DFT results

At the r2SCANh level, Li2GeN2 (space group P21/c) shows an electronic part of the relative permittivity (εel) of 4.34, a frequency of the lowest Γ-point optical mode of 83 1/cm and a highest zone-centre phonon wavenumber with the longitudinal-optical (LO) correction of 855 1/cm.

At the DFT (r2SCAN) level, Ba1 Ge1 Se4 Zn1 (space group Ama2, No. 40) shows an electronic part of the relative permittivity (εel) of 5.50, a frequency of the lowest Γ-point optical mode of 33 1/cm, a highest zone-centre phonon wavenumber with the longitudinal-optical (LO) correction of 303 1/cm and a largest eigenvalue of the static dielectric tensor of 10.7.